HSE06 predicts that BaY₂O₄ (No. 62) has a net magnetic moment μ of 0.00 μB per atom.
r2SCAN+rVV10 predicts that the (331) surface of GaAl3Sb4 (P-43m) (remark: may be polar) has a γ_surf of 0.90 J m-2.
PBEsol predicts that BaCu₂Ga (No. 166) has a net magnetic moment μ of 0.00 μB per atom.
band alignment in G0W0 (on r2SCAN's bands) gives a (100)-oriented surface of MgAl₂O₄ spinel (No. 227) an ionization energy (G0W0) of 8.62 eV and an EA (G0W0) of -0.18 eV.
r2SCAN+rVV10 gives BiAs2S4 (P1) an elastic shear modulus of 12 GPa and a Young's modulus E of 31 GPa.
r2SCAN+rVV10 predicts that the (100) surface of Ti2Se (Pnnm) has a γ_surf of 1.49 J m-2.
r2SCAN gives In₅Bi (No. 155) a V/N of 27.8 Å^3/atom.
PBEsol predicts that the (123) surface of Y3Ag3Ga8 (Immm) has a γ_surf of 1.12 J m-2.
rev-vdW-DF2 gives HgP (C2/m) a V/N of 24.1 Å^3/atom.
r2SCAN+rVV10 gives Ba₂Ag₂Te₃ (No. 12) a V/N of 33.0 Å^3/atom.
r2SCAN gives Sm₂Pd₄Ga₃ (No. 64) a density of 9.46 g/cc, an energy above the convex hull of competing phases of 13 meV/atom and a density of states at the Fermi energy of 0.57 per eV per atom.
the study of doping limits (r2SCAN, against HSE06's band edges) predicts that SrGeTeO₆ (No. 149) has an n-type dopability limit below the conduction-band minimum (CBM) of 0.52 eV, a p-type pinning energy relative to the VBM of 1.89 eV and a doping limit (lesser of n-type and p-type) of 0.52 eV.